Crystal; Symmetry; System; Method; Remark; Result
reduced-density amorphous InGaZnO4 (ρ = 4.75 g cm⁻³); -; O atom (bonded to 1 In, 1 Ga and 1 Zn at 1.82 to 2.13 Å), non-defective cell, melt-quench realization 7; r2SCAN; "such values missed their lab check; a learned potential made the glass"; "¹⁷O quadrupole coupling constant (C_Q) 5.14 MHz; electric field gradient asymmetry parameter 0.35"
In-Ga-Zn oxide (amorphous, 1:3:6 metal atomic ratio); -; "O atom (bonded to 2 Ga and 1 Zn; 3.44 Å from the defect) at an O vacancy holding one H (charge +1; as H on metal; the missing O was bonded to 1 In and 2 Zn; nearest metals Zn at 1.9 Å, In at 2.1 Å, Zn at 2.4 Å, Zn at 3.0 Å and Zn at 3.0 Å)"; LAK on r2SCAN geometries; "such values missed their lab check; a learned potential made the glass"; ¹⁷O quadrupole coupling constant (C_Q) 5.10 MHz
indium gallium oxide (amorphous, 1 In per 1 Ga); -; "O atom (bonded to 1 In and 2 Ga; 3.56 Å from the defect) at an O vacancy (charge 0; the missing O was bonded to 4 In; nearest metals In at 1.7 Å, In at 2.1 Å, In at 2.5 Å, In at 2.6 Å and Ga at 3.8 Å)"; HSE06 on r2SCAN geometries; "such values missed their lab check; a learned potential made the glass; includes a lasting rearrangement of the glass"; ¹⁷O quadrupole coupling constant (C_Q) 4.12 MHz
the gas-phase dissociative electron attachment e⁻ + WF5(OtBu) → WF4(OtBu)⁻ + F; -; -; PBE0-D3(BJ)//ωB97X-D3(BJ); not checked against measurements; thermodynamic threshold energy at 0 K 3.42 eV
hydroxylated (101) face of α-cristobalite (SiO2) bearing 4.9 Q³ silanols per nm²; -; "etch step (*CH2)(*O)2SiF + HF(g) + H2O(g) → (*CH2)(*O)SiF2 + *OH + H2O(g) (HF breaking the Si-O back bond, with H2O as the proton's relay; CH2 in place of one of the site's O neighbours), 1.63 nm² surface cell"; HSE06-D3(BJ)//r2SCAN+rVV10 with a CCSD(T) cluster correction; "not checked against measurements; a better way to the gas may need less"; energy required to desorb the volatile reaction product 0.45 eV
β-Si3N4(0001) with 6.0 NH2 and 6.0 NH per nm²; -; "F atom (in F4H3MoN2; bonded to Mo; accepting an H bond from N) of the adsorbed product of the step N-MoF5* + N2H4 → N-MoF4(NHNH2)* + HF (earlier: MoF6 binds at N-H and loses F as HF), coverage 0.67 per nm²"; PBEsol ΔSCF on r2SCAN+rVV10 geometries; "its lab check passed, but had no case like this; the product may have lower forms"; binding energy Eb of the fluorine 1s level with respect to the vacuum level of the surface without adsorbates (calibrated to one measured line) 687.19 eV
isolated neutral Al–Ba atom pair; -; state: lowest found, energy reference: free atoms; scalar-relativistic Hartree-Fock; not checked against measurements; "interaction energy at a separation of 2 Å 5.726 eV; interaction energy at a separation of 2.2 Å 2.950 eV; interaction energy at a separation of 2.4 Å 1.335 eV; interaction energy at a separation of 2.6 Å 0.400 eV"
bare Cu(111); -; "reaction 2 CH3SO3* → C2H6SO3* + SO3* at a full inhibitor layer of methanesulfonic acid (bound by MeSO3H → CH3SO3* + ½ H2; 5.4 per nm²), 1.48 nm² cell"; r2SCAN+rVV10; this method missed its lab check on layers' densities and losses; activation energy 2.07 eV
gaseous tin tetrafluoride (SnF4); -; Sn atom (bonded to 4 F), in the isolated-molecule limit; r2SCAN ΔSCF on r2SCAN+rVV10 geometries; its calibration, in a metal, may not carry over; Sn 3d5/2 core-electron binding energy (CEBE) relative to vacuum after calibration to a single measured line 496.12 eV
Mg on Hf's site in a stack of monoclinic HfO2(010) between Mo(110) electrodes with 5.6 more O per nm²; -; 3.2 Å from the electrode's outer plane at interface 1, in the monoclinic HfO2, at a site bonded to 7 O, 9.4×10¹³ per cm²; PBEsol; "one site in one model; not checked against measurements"; formation energy at the electrode's Fermi level (against hcp Mg and hcp Hf) 2.06 eV
bond-breaking step that turns adsorbed CH3C(C)CH2 into adsorbed CH3C(C)CH plus hydrogen adatom on Al/Co-terminated CoAl(110); -; -; RPBE//rev-vdW-DF2; not checked against measurements; reaction energy relative to isolated adsorbed species, without coadsorbate interactions 0.12 eV
3C-SiC; No. 216; Hf atom occupying a C lattice site (Hf_C); r2SCAN with HSE06 band edges; a charge may not be stable; "zero-phonon line for hole capture in charge state +1 1.65 eV; lattice reorganization energy λ (h⁺ capture, initial q = +1) 0.44 eV; average phonon energy for hole capture in charge state +1 50 meV; Huang–Rhys factor (lower bound) for hole capture in the +1 charge state 8.8; classical barrier for nonradiative hole capture in charge state +1 0.83 eV; luminescence band width at 300 K for capture of a hole by the defect with charge +1 0.40 eV"
In-Ga-Zn oxide (amorphous, 2:3:1 metal atomic ratio); -; "In atom (neighbours O at 2.16, 2.18, 2.20, 2.24, 2.30 and 2.32 Å; nearest metal Ga at 3.12 Å; 2.5 Å from the defect) at an O vacancy (charge +1; the missing O was bonded to 3 In; nearest metals In at 2.0 Å, In at 2.1 Å, In at 2.5 Å, Zn at 3.4 Å and Ga at 3.5 Å)"; HSE06 on r2SCAN geometries; "a learned potential made the glass; this form is never the stable one in HSE06"; "s-channel spin population in the atom's projector augmented-wave sphere 0.003 electrons; atomic p spin population (PAW sphere) 0.002 electrons; local d spin magnetization in the PAW sphere 0.001 electrons"
an extra Ru atom in amorphous Zr41Si11N48; -; relaxed from the largest voids, mean over sites; RPBE on r2SCAN geometries; "not checked against measurements; a learned potential made the glass"; E_sol vs. bulk Ru 0.59 eV
ZnO; -; N–vacancy defect pair (N_O–V_O), charge 0, spin 1/2, about Cs symmetry, nucleus: Zn with 3 O at 1.94 to 1.95 Å, with the most spin, mean of 2 alike; r2SCAN on HSE06 geometries; this charge is never the stable one; "eQV_zz/h (⁶⁷Zn) 38.0 MHz; integrated spin magnetization in the atom's Voronoi volume 0.169 electrons"
a single Ag adatom at a B step (with a triangular microfacet) of Ag(111); -; -; transition-state theory on RPBE with r2SCAN+rVV10's prefactor; the same calculation in r2SCAN+rVV10 missed its lab check on barriers; "rate constant k(25 °C) per path for hops along the step's lower edge 1.3e+08 s⁻¹; rate constant k(100 °C) per path for hops along the step's lower edge 8.5e+08 s⁻¹; rate constant k(250 °C) per path for hops along the step's lower edge 7.4e+09 s⁻¹; rate constant k(400 °C) per path for hops along the step's lower edge 2.4e+10 s⁻¹"
MoP4; C2/c; r2SCAN structure, axes a < c < b; r2SCAN + SOC + Boltzmann transport with a constant relaxation time; "the same calculation in r2SCAN missed its lab check on Hall coefficients for a constant mean free path; its Fermi surface is small, so slight doping could change this greatly; a component's sign depends on the scattering that is assumed"; direction-averaged ordinary low-field Hall coefficient RH at 295 K (negative for electrons) -12.0 ×10⁻¹⁰ m³/C
CH adsorbed on the Si-terminated NbSi2(10-12) surface; -; -; rev-vdW-DF2; this method missed its lab check; ΔEf [CH4(g)/H2(g) reference] 0.73 eV
monoclinic (P21/c) Hf0.5Zr0.5O2 with Y on 12.5% of the cation sites and compensating vacancies on 3.12% of the O sites; -; stress-free, one quasi-random Hf14Zr14Y4O62 cell; r2SCAN+rVV10; -; "monoclinic angle β 98.9 deg; volume per cation site 35.31 Å3"
gaseous WCl5(OH)⁻; -; doublet, anion of: pentachloro(hydroxo)tungsten; ωB97X-D3(BJ); -; "Hirshfeld charge of the tungsten atom 0.48 e; min. signed Hirshfeld charge on one Cl atom -0.33 e; most positive chlorine Hirshfeld atomic charge -0.22 e; q_Hirshfeld(OH) -0.11 e; Hirshfeld Nα − Nβ for the W atom 0.78; lowest Hirshfeld spin population on a single Cl atom 0.00"
indium gallium oxide (amorphous, 1 In per 2 Ga); -; O atom (bonded to 2 In and 1 Ga at 1.91 to 2.23 Å), non-defective cell, melt-quench realization 1; r2SCAN; "such values missed their lab check; a learned potential made the glass"; "¹⁷O quadrupole coupling constant (C_Q) 4.94 MHz; electric field gradient asymmetry parameter 0.40"
bare Ru(0001) vs. hydroxylated m-ZrO2(-111), σ(μ-OH) = 4.5 nm⁻²; -; "initial uptake of tricarbonyl(trimethylenemethane)ruthenium after the inhibitor (dimethylamino)trimethylsilane (100 Pa; a full layer wherever it stays), precursor supplied at 10 Pa"; transition-state theory on optB88-vdW//r2SCAN+rVV10 (no better than guessing on published processes); "r2SCAN+rVV10 missed its lab check on sticking probabilities; first steps on ideal surfaces, not a film's selectivity; this approach missed its lab check on selectivity; uptake on Ru(0001) is rough"; log10 of the ratio of the uptake rate on Ru(0001) to that on ZrO2 at 150 °C 33.0
dimerized Si(100)-(2×1) surface saturated with one Cl atom per dimer atom; -; GeH4 adsorbed, 1.18 nm² supercell; r2SCAN+rVV10; -; "Δμ per cell on adsorption (positive for positive end outward) 0.00 e Å; zero-point correction to the adsorption energy, ΔE_ZPE 0.02 eV; harmonic-limit adsorption entropy at 250 °C, 1 bar -96 J/(mol K)"
HfO2/SiO2/Si(110); -; "O atom (bonded to 2 Si at 1.62 to 1.65 Å with an angle of 139°; 3.3 Å from the defect's centre; 0.6 Å into the amorphous SiO2 from the Si/SiO2 interface at the channel's lower face) at a Si dangling bond (backed by three Si, a centre of the Pb family) (charge 0; spin moment 1 μB; 0.9 Å into the Si from the Si/SiO2 interface at the channel's lower face) in a stack"; PBEsol ΔSCF on HSE06 geometries; "atoms' shifts narrowly missed their lab check; one small model of the interface"; "initial-state part of the O 1s shift (relative to the mean line inside the amorphous SiO2 on the channel's upper face without the defect) -0.08 eV; final-state (screening) part of the O 1s shift (relative to the mean line inside the amorphous SiO2 on the channel's upper face without the defect) -0.67 eV"